Computed values

Calculations on dicopper trioxide (Cu2O3) (space group R-3c) with PBE yield a compression modulus of 177 GPa. With PBE, we obtain for CeTcSi2 (space group P-1) a density of 6.58 g/cm3, an E_hull (compound itself excluded from the hull) of 27 meV per atom, a crystal binding energy relative to isolated atoms of 5.77 eV/atom and a DOS at the Fermi level of 1.17 per eV per atom. Calculations on RbSbAsF7 (space group P21) with r²SCAN+D3 yield a density of 3.87 g/cm3. Calculations on In2ZrBr6 (space group P4/mnc) with r²SCAN+rVV10 yield an atomic volume of 31 Å3/atom. Calculations on SrCrO2 (space group I-42d) with r2SCAN yield an atomic volume of 14 Å3/atom. With r2SCAN, we obtain for Mn5PdGa3 (space group P-1) an atomic volume of 14 Å3/atom. Calculations on Tl2MnPdF6 (space group I4/mmm) with r²SCAN+U yield an atomic volume of 16 Å3/atom. With r2SCAN, we obtain for Th2GeH3 (space group P-3m1) a density of 9.30 g/cm3, a crystal binding energy relative to isolated atoms of 4.42 eV/atom and a DOS at the Fermi level of 0.437 per eV per atom. With r2SCAN, we obtain for double perovskite barium ytterbium niobate (remark: the magnetic order is undecided) a largest atomic magnetic moment of 0.94 μ_B, a μ0M of 0.08 T and a magnetic energy difference ΔE = E_other − EFM (lowest-energy other order) of 0.0 meV per magnetic atom. With PBE, we obtain for TiOs3 (space group Pm-3m) an atomic volume of 15 Å3/atom. With r2SCAN, we obtain for calcium indium sulfide (CaIn2S4) (space group R-3m) a formation enthalpy of -1.2 eV/atom. With r²SCAN+U, we obtain for GaCrO2 (space group R-3m) a largest atomic magnetic moment of 2.39 μ_B, a μ0M of 0.00 T, a magnitude of the spin polarisation of the Fermi-level density of states of 0.0 % and a magnetic energy difference ΔE = E_other − EFM (lowest-energy other order) of -37 meV per magnetic atom. Calculations on LuSn2NbO6 (space group R3m) with G₀W₀@r²SCAN yield a lowest direct QP gap from one-shot GW starting from r2SCAN of 4.02 eV and an offset of the smallest direct gap above the band gap in G0W0 starting from r2SCAN of 0.00 eV. Calculations on Be4UN4 (space group P-3m1) with r2SCAN yield a formation enthalpy of -1.0 eV/atom. With r2SCAN, we obtain for UZrPN2 (space group P3m1) (remark: the magnetic order is undecided) a largest atomic magnetic moment of 0.83 μ_B, a μ0M of 0.00 T, a magnitude of the spin polarisation of the Fermi-level density of states of 0.0 % and a magnetic energy difference ΔE = E_other − EFM (lowest-energy other order) of -1 meV per magnetic atom. Calculations on Rb2KMoF6 (space group Fm-3m) with HSE06 yield a computed Eg^dir of 3.88 eV.